First-principles data

PET-OMAD-S (machine-learned potential) run on Zr4CN [#65], (010) biaxial strain, ε∥ = +2%, ε⊥ = 0 finished: total energy per atom referenced to zero strain = 15.48 meV/atom, average in-plane normal stress (+ tensile, − compressive) = 7.447 GPa
PBEsol run on CdSnAs2 [P-4m2], +2.4% biaxial strain in the (001) plane, other dimensions held finished: total energy per atom referenced to zero strain = 10.74 meV/atom, average in-plane normal stress (+ tensile, − compressive) = 2.534 GPa
SevenNet-0 (machine-learned potential) run on In3Ga2P4As [Imm2], -1% biaxial strain in the (001) plane finished: total energy per atom referenced to zero strain = 1.390 meV/atom, average in-plane normal stress (+ tensile, − compressive) = -0.911 GPa
MACE-MPA-0+D3(BJ) (machine-learned potential) run on Bi2OS2 [P4/nmm], -1.5% biaxial strain in the (110) plane finished: total energy per atom referenced to zero strain = 5.102 meV/atom, average in-plane normal stress (+ tensile, − compressive) = -2.618 GPa
MEAM (force field) run on aluminum nitride AlN [#216], under biaxial strain of +2% in the (001) plane finished: total energy per atom referenced to zero strain = 4.095 meV/atom, average in-plane normal stress (+ tensile, − compressive) = 2.651 GPa
PET-OMat-S (machine-learned potential) run on indium cobalt nickel antimonide In2CoNiSb2 [#160], under biaxial strain of -0.5% in the (10-10) plane finished: total energy per atom referenced to zero strain = 0.444 meV/atom, average in-plane normal stress (+ tensile, − compressive) = -0.697 GPa
vdW-DF-cx run on InAl2N3 [I-4m2], +1% biaxial strain in the (001) plane finished: total energy per atom referenced to zero strain = 1.440 meV/atom, average in-plane normal stress (+ tensile, − compressive) = 1.967 GPa
PET-MAD-S 1.6+D3(BJ) (machine-learned potential) run on stibnite Sb2S3 [Pnma], +2% uniaxial strain along [001] finished: total energy per atom referenced to zero strain = 0.803 meV/atom, uniaxial tensile stress (negative in compression) = 0.532 GPa
r²SCAN run on Al3GaBP5 [#160], under biaxial strain of -2% in the (0001) plane finished: total energy per atom referenced to zero strain = 9.975 meV/atom, average in-plane normal stress (+ tensile, − compressive) = -4.380 GPa
PET-MAD-S 1.6 (machine-learned potential) run on Cd2Si2PSbAs2 [#5], uniaxially strained by +2% along [010], zero transverse strain finished: total energy per atom referenced to zero strain = 2.788 meV/atom, uniaxial tensile stress (negative in compression) = 1.798 GPa
r2SCAN+rVV10 run on BN [#187], uniaxially strained by -4.5% along [1-100], zero transverse strain finished: total energy per atom referenced to zero strain = 55.40 meV/atom, uniaxial tensile stress (negative in compression) = -46.27 GPa
vdW-DF2 run on indium gallium telluride In2GaTe3 [#164], under biaxial strain of -2% in the (0001) plane (remark: doubtful) finished: total energy per atom referenced to zero strain = 4.325 meV/atom